Calculated properties

* MgLa2InN (P4/mmm), Cd substitutional on Mg, 1 in 6: r²SCAN average DOS within approximately ±0.4 eV of the Fermi level 0.377 states/eV per atom
* Fe11Si5 (Pm-3m), Mo substitutional on Fe (next to 3 Fe and 5 Si), 1 in 22: HSEsol average DOS within approximately ±0.4 eV of the Fermi level 0.345 states/eV per atom, DOS spin polarization near EF -36.16 %, total spin moment per cell 51.16 μB, maximum spin magnetic moment on a single atom 2.978 μB
* AgGa2Al5 (C2/m): PBEsol average DOS within approximately ±0.4 eV of the Fermi level 0.354 states/eV per atom
* Hf2Ta2Se7Te (Pm), neutral Se vacancy (site 3 of 7), 24-atom cell: HSE06+D3(BJ) average DOS within approximately ±0.4 eV of the Fermi level 0.169 states/eV per atom
* YbRhIn5 (P4/mmm), neutral interstitial C, 28-atom cell: HSE06 (remark: doubtful) average DOS within approximately ±0.4 eV of the Fermi level 0.291 states/eV per atom
* CoPt3Ni2Al6 (C2/m): HSE06 (remark: not the ground state) average DOS within approximately ±0.4 eV of the Fermi level 0.244 states/eV per atom, DOS spin polarization near EF -1.69 %, maximum spin magnetic moment on a single atom 1.731 μB
* manganese ditelluride (MnTe2) (Cmcm), neutral Te self-interstitial, 24-atom cell: rVV10 average DOS within approximately ±0.4 eV of the Fermi level 0.475 states/eV per atom, DOS spin polarization near EF 2.99 %, total spin moment per cell 2.224 μB, maximum spin magnetic moment on a single atom 3.341 μB
* Ti5In2 (C2/m): r²SCAN+D3(BJ)+SOC average DOS within approximately ±0.4 eV of the Fermi level 1.028 states/eV per atom
* Zr5S8 (C2/m), neutral Zr vacancy (site 2 of 3), 26-atom cell: r²SCAN average DOS within approximately ±0.4 eV of the Fermi level 0.308 states/eV per atom
* Bi4P4Te3S (Pm): BEEF-vdW average DOS within approximately ±0.4 eV of the Fermi level 0.173 states/eV per atom
* RuPtNi3Al3 (Amm2): vdW-DF2 average DOS within approximately ±0.4 eV of the Fermi level 0.592 states/eV per atom
* Au3O4 (P21/c), Pt substituting for Au (site 2 of 2), 1 in 12: HSE06 average DOS within approximately ±0.4 eV of the Fermi level 0.268 states/eV per atom
* NiCu2Si (I-4m2): r²SCAN average DOS within approximately ±0.4 eV of the Fermi level 0.409 states/eV per atom
* BaAuP (P-3m1): HSE06 average DOS within approximately ±0.4 eV of the Fermi level 0.079 states/eV per atom
* ScCu6Si2 (P4/mmm), neutral O interstitial, 36-atom cell: SG4 average DOS within approximately ±0.4 eV of the Fermi level 0.335 states/eV per atom
* In4BiSb3S8 (R-3m): BEEF-vdW average DOS within approximately ±0.4 eV of the Fermi level 0.170 states/eV per atom